DFT results

* orthorhombic Zn2CdSe3 (Imm2, No. 44), external pressure of 4 GPa: HISS theoretical smallest direct gap 2.604 eV
* MgPtPd2 (P4/mmm), -1% biaxial strain in the (001) plane: DFT-HSE06 theoretical band gap 0.00 eV